orthorhombic Sc4NCl6 (No. 55) (r2SCAN-optimized geometry with lattice parameters c < a < b) was studied in LAK, where its resistivity–mean free path product for transport along a, constant-λ approximation equals 483 ×10⁻¹⁶ Ω m², its product of bulk resistivity and electron mean free path for current along b, with constant mean free path equals 490 ×10⁻¹⁶ Ω m², its (ρ₀λ)_c, constant mean free path equals 16.4 ×10⁻¹⁶ Ω m² and its ρ·λ (constant-MFP model, with ρ taken as 3/Tr σ) equals 46.2 ×10⁻¹⁶ Ω m². Within hybrid DFT (HSE06), Ru3Al2B2 (Cmmm) (r2SCAN structure, axes c < a < b) is found to have a resistivity–mean free path product for transport along a, constant-λ approximation of 15.6 ×10⁻¹⁶ Ω m², a product of bulk resistivity and electron mean free path for current along b, with constant mean free path of 26.2 ×10⁻¹⁶ Ω m², a (ρ₀λ)_c, constant mean free path of 11.5 ×10⁻¹⁶ Ω m² and a ρ·λ (constant-MFP model, with ρ taken as 3/Tr σ) of 15.8 ×10⁻¹⁶ Ω m². orthorhombic SnNi3 (No. 59) (r2SCAN cell and atomic positions, with b > c > a) was studied in r²SCAN + spin-orbit coupling, where its resistivity–mean free path product for transport along a, constant-λ approximation equals 8.92 ×10⁻¹⁶ Ω m², its product of bulk resistivity and electron mean free path for current along b, with constant mean free path equals 13.1 ×10⁻¹⁶ Ω m², its (ρ₀λ)_c, constant mean free path equals 9.63 ×10⁻¹⁶ Ω m² and its ρ·λ (constant-MFP model, with ρ taken as 3/Tr σ) equals 10.3 ×10⁻¹⁶ Ω m². hexagonal Ag5Sr (No. 191) (DFT-r2SCAN optimised crystal structure) was studied in DFT (r2SCAN), where its resistivity–mean free path product for transport along a, constant-λ approximation equals 15.3 ×10⁻¹⁶ Ω m², its (ρ₀λ)_c, constant mean free path equals 8.19 ×10⁻¹⁶ Ω m² and its ρ·λ (constant-MFP model, with ρ taken as 3/Tr σ) equals 11.8 ×10⁻¹⁶ Ω m². Within DFT (r2SCAN), Zr2CS MAX phase (DFT-r2SCAN optimised crystal structure) is found to have a resistivity–mean free path product for transport along a, constant-λ approximation of 24.3 ×10⁻¹⁶ Ω m², a (ρ₀λ)_c, constant mean free path of 49.2 ×10⁻¹⁶ Ω m² and a ρ·λ (constant-MFP model, with ρ taken as 3/Tr σ) of 29.3 ×10⁻¹⁶ Ω m². NbS (P-6m2) was studied in RPBE (remark: not checked against measurements), where its resistivity–mean free path product for transport along a, constant-λ approximation equals 9.65 ×10⁻¹⁶ Ω m², its (ρ₀λ)_c, constant mean free path equals 6.24 ×10⁻¹⁶ Ω m² and its direction-averaged ρ₀λ product (constant mean free path approximation) equals 8.16 ×10⁻¹⁶ Ω m². tetragonal GaCaN (No. 129) (DFT-r2SCAN optimised crystal structure) was studied in LAK, where its resistivity–mean free path product for transport along a, constant-λ approximation equals 17.7 ×10⁻¹⁶ Ω m², its (ρ₀λ)_c, constant mean free path equals 122 ×10⁻¹⁶ Ω m² and its ρ·λ (constant-MFP model, with ρ taken as 3/Tr σ) equals 24.8 ×10⁻¹⁶ Ω m². Within DFT (r2SCAN), cubic ZnNi4Zr (No. 216) (DFT-r2SCAN optimised crystal structure) is found to have a product of bulk resistivity and electron mean free path, ρ₀λ, for constant mean free path of 16.4 ×10⁻¹⁶ Ω m².